Calculated properties

CuAg2TaSSe3 [Cm] was studied in DFT (PBEsol), where its polycrystalline P-wave velocity equals 2.962 km/s, its transverse sound velocity vt of the polycrystalline aggregate equals 1.638 km/s and its Debye temperature derived from elastic moduli equals 184.5 K.

A neutral Ru vacancy (site 3 of 4) in TaRu2RhAl2 [P4mm] (48-atom cell) was studied in r2SCAN+SOC, where its density of states within about 0.4 eV of the Fermi energy equals 0.507 states/eV per atom.

The Er_Sc defect in Sc2AgSi2 (scandium silver silicide) [P4/mbm] (site fraction 1/12) was studied in HSE06 hybrid DFT, where its density of states within about 0.4 eV of the Fermi energy equals 0.369 states/eV per atom, its spin polarization near the Fermi level equals -0.35 %, its M_tot per cell equals 3.053 Bohr magnetons and its largest atomic spin magnetic moment equals 3.032 Bohr magnetons.

Within DFT (PBEsol), the W_Cr defect in CrTi3TaC5 (chromium titanium tantalum carbide) [R3m] (site fraction 1/4) (remark: doubtful) is found to have a density of states within about 0.4 eV of the Fermi energy of 0.359 states/eV per atom, a M_tot per cell of 4.265 Bohr magnetons and a largest atomic spin magnetic moment of 1.332 Bohr magnetons.

Ti2PtNiGe2 (titanium platinum nickel germanide) [P-4m2] was studied in r2SCAN meta-GGA, where its cell parameter a equals 4.071 Å and its length of lattice vector c equals 5.860 Å.

The Ge_i^0 defect in Sr2IrPt3Ge4 (strontium iridium platinum germanide) [P-4m2] (30 atoms/cell) was studied in r2SCAN meta-GGA, where its largest atomic shift in the host crystal equals 0.971 Å.

The Cl_Se defect (site 6 of 6) in YTlP2Se6 [P2_1] (Cl doping level: 4.17%) was studied in r2SCAN meta-GGA, where its calculated maximum gap around the Fermi energy equals 0.894 eV and its calculated E_gap (HOMO-LUMO) equals 0.544 eV.

Br substituting for Cl in a sheet of SbSeCl (1 in 12) was studied in MS1 (remark: doubtful), where its E_vac − E_CBM equals 4.42 eV.

The V_S^0 defect (next to 4 Zn) in CdZn2S2Se [P6_3mc] (48-atom supercell, referenced to the pure elements) was studied in DFT (PBEsol), where its E_f equals 3.59 eV.

A neutral C vacancy (next to 3 Hf and 3 Nb) in Hf2Nb2C3 [P-1] (35-atom cell) was studied in HSE06 hybrid DFT, where its density of states within about 0.4 eV of the Fermi energy equals 0.286 states/eV per atom.

The (101) surface plane of Cu8Si (copper silicide) [I4/mmm] (13.1 Å thin film) was studied in r2SCAN meta-GGA, where its WF equals 4.49 eV.

The (11-20) surface of Sr2TeBr2 [P-3m1] (9.5 Å film) was studied in HSE12, where its calculated band-gap energy equals 3.85 eV.

Within HSE06 hybrid DFT, the (110) surface plane of WCrB2 (tungsten chromium boride) [I4_1md] (5.3 Å thin film) (remark: doubtful: it includes the strain energy of another functional's geometry) is found to have a surface energy σ of 3.02 J/m^2.

The Cu_Ta defect in rock-salt TaC [Fm-3m] (site fraction 1/16) was studied in HSE06 hybrid DFT (remark: doubtful), where its substitution energy E_sub equals 4.85 eV.

Zr2O [P42/mnm] was studied in DFT-LDA, where its density of states within about 0.4 eV of the Fermi energy equals 0.583 states/eV per atom.

Within DFT (PBEsol), the N_P defect (site 1 of 7) in ordered Ga0.875Al0.125P0.875As0.125 [Cm] (site fraction 1/14) is found to have a substitution energy E_sub of 0.93 eV.

Within HSE06 hybrid DFT, the (101) surface of Sc5Au4In [P4/mmm] (9.9 Å film) is found to have a density of states within about 0.2 eV of the Fermi energy of 0.516 states/eV per atom.

The (100) surface of RbO8 [C2/m] (7.0 Å film) was studied in TM, where its WF equals 4.83 eV.

Rh3Ni7 [C2/m] was studied in DFT (PBEsol), where its cell parameter a equals 12.92 Å, its lattice parameter b equals 3.578 Å, its length of lattice vector c equals 5.065 Å, its mass per unit volume equals 10.41 g/cm³, its average distance from each atom to its closest neighbor equals 2.501 Å and its cell angle beta (conventional cell) equals 101.4 °.

The (10-10) surface plane of Rb2NaRhCl6 (rubidium sodium rhodium chloride) [P-3m1] (12.0 Å thin film) was studied in MS2, where its calculated Eg (direct) equals 2.699 eV.

Within HSE06 hybrid DFT, a (001) film of Mg2Pd2Ga3 (about 12 Å thick (on the ordered crystal's own axes)) is found to have a density of states within about 0.2 eV of the Fermi energy of 0.290 states/eV per atom.

Within DFT (PBEsol), Zr substituting for Ta in TaWMoP3 [R3] (1 in 4) is found to have a density of states within about 0.4 eV of the Fermi energy of 0.444 states/eV per atom.

The V_Pd^0 defect in PdSe6Cl2 [P2_1/c] (36 atoms/cell) was studied in DFT (PBEsol), where its calculated maximum gap around the Fermi energy equals 0.883 eV and its calculated E_gap (HOMO-LUMO) equals 0.000 eV.

Within PET-MAD-S 1.6 (machine-learned potential), the (110) surface of Hf2InB2 [Cmmm] (6.1 Å film) is found to have a surface energy σ of 2.28 J/m^2.

Within vdW-DF2, La2Ag4ZnAl3 [C222] is found to have a density of states within about 0.4 eV of the Fermi energy of 0.686 states/eV per atom.

CaMgTl2Al [F222] was studied in DFT (PBEsol), where its cell volume per atom equals 25.1 A^3/atom.

Within DFT (PBEsol), the (10-10) surface plane of ZrNi3Zn2 intermetallic [P-3m1] (3.6 Å thin film) is found to have a density of states within about 0.2 eV of the Fermi energy of 0.455 states/eV per atom.

A neutral Ir-on-Ta antisite (12-fold site) in Ta7Ir [Pm-3] (32-atom cell) was studied in r2SCAN meta-GGA, where its average displacement of first-nearest-neighbor atoms away from the defect site equals -0.022 Å and its largest atomic shift in the host crystal equals 0.029 Å.

The Ni_V defect in VNbO4 (vanadium niobium oxide) [C2/c] (site fraction 1/4) was studied in AM05 (remark: doubtful: the moment doesn't fit the electron count, so bands are partly filled on this k-mesh), where its M_tot per cell equals 6.819 Bohr magnetons and its largest atomic spin magnetic moment equals 1.482 Bohr magnetons.

Cs2CrHg2Br4 (cesium chromium mercury bromide) [I4/mmm] was studied in PBEsol0, where its calculated maximum gap around the Fermi energy equals 2.536 eV, its calculated E_gap (HOMO-LUMO) equals 2.536 eV and its largest atomic spin magnetic moment equals 3.636 Bohr magnetons.

Within r2SCAN meta-GGA, a (010) film of VMo3 (about 9 Å thick ({110} on the underlying cubic axes), with Ti for the outermost V) is found to have a calculated band-gap energy of 0.00 eV.

Within r2SCAN meta-GGA, AlGa3Se3S2 [Cm] is found to have a mass per unit volume of 4.808 g/cm³, an average distance from each atom to its closest neighbor of 2.493 Å, a cell parameter a of 12.65 Å, a lattice parameter b of 3.641 Å, a length of lattice vector c of 9.170 Å and a cell angle beta (conventional cell) of 118.5 °.